r²SCAN predicts that rhombohedral KAl(SO4)2 (potassium aluminum sulfate) (R-3, no. 148) has an optical dielectric constant of 2.38, a lowest optic-mode frequency ω_opt,min of 91 cm-1, a highest phonon frequency at Γ with the non-analytical term correction of 1301 cm-1 and an inverse effective dielectric constant (1/ε∞ − 1/ε_0) of 0.259. r²SCAN predicts that Li2CuSb (F-43m) has an optical dielectric constant of 14.65, a lowest optical phonon frequency at Γ of 126 cm-1, a highest phonon frequency at Γ with the non-analytical term correction of 362 cm-1 and an average polar-mode frequency ⟨ω⟩ of 188 cm-1. r²SCAN predicts that KVF6 (R-3) has an optical dielectric constant of 2.49. r²SCAN predicts that tetragonal Ba2LuCuO4 (P4/mmm, no. 123) has an optical dielectric constant of 4.26, a lowest optical phonon frequency at Γ of 52 cm-1, a highest phonon frequency at Γ with the non-analytical term correction of 741 cm-1 and an average polar-mode frequency ⟨ω⟩ of 78 cm-1. r²SCAN gives triclinic HgSbAsS4 (P1, no. 1) an optical dielectric constant of 7.89. r²SCAN gives In2O2(C4O4) (C2/m) an optical dielectric constant of 3.81. r²SCAN predicts that rhombohedral CsLaS2 (R-3m, no. 166) has an optical dielectric constant of 4.44. r²SCAN predicts that monoclinic Na3Y(BO3)2 (P2_1/c, no. 14) has an optical dielectric constant of 2.73, a lowest optical phonon frequency at Γ of 6 cm-1, a highest phonon frequency at Γ with the non-analytical term correction of 1388 cm-1 and an average polar-mode frequency ⟨ω⟩ of 6 cm-1. r²SCAN predicts that rhombohedral MgIn2Se4 (magnesium indium selenide) (R-3m, no. 166) has an optical dielectric constant of 6.33. r²SCAN gives rhombohedral LiAsF6 (lithium hexafluoroarsenate) (R-3, no. 148) an optical dielectric constant of 1.99, a lowest optic-mode frequency ω_opt,min of 106 cm-1, a highest phonon frequency at Γ with the non-analytical term correction of 753 cm-1 and a frequency ω for in-phase motion of lithium and its periodic copies of 324 cm-1. r²SCAN gives orthorhombic BiPaO4 (Pnna, no. 52) an optical dielectric constant of 4.73, a lowest optical phonon frequency at Γ of -31 cm-1 and a highest phonon frequency at Γ with the non-analytical term correction of 774 cm-1. r²SCAN gives orthorhombic RbAuSe (Cmcm, no. 63) an optical dielectric constant of 4.58. r²SCAN predicts that monoclinic ScOI (scandium oxyiodide) (P2_1/c, no. 14) has an optical dielectric constant of 4.41, a lowest optical phonon frequency at Γ of 15 cm-1, a highest phonon frequency at Γ with the non-analytical term correction of 591 cm-1 and an in-plane optical anisotropy Δn of 0.161. r²SCAN predicts that RbNaO (P4/nmm) has an optical dielectric constant of 3.11, a lowest optic-mode frequency ω_opt,min of 83 cm-1, a highest phonon frequency at Γ with the non-analytical term correction of 402 cm-1 and a frequency ω for in-phase motion of sodium and its periodic copies of 223 cm-1. HSE predicts that rhombohedral BaCN2 (barium cyanamide) (R-3m, no. 166) has an optical dielectric constant of 3.01, a lowest optical phonon frequency at Γ of 158 cm-1 and a highest phonon frequency at Γ with the non-analytical term correction of 2191 cm-1. r²SCAN predicts that monoclinic RbSbS2 (C2/c, no. 15) has an optical dielectric constant of 4.62, a lowest optical phonon frequency at Γ of 38 cm-1 and a highest phonon frequency at Γ with the non-analytical term correction of 350 cm-1.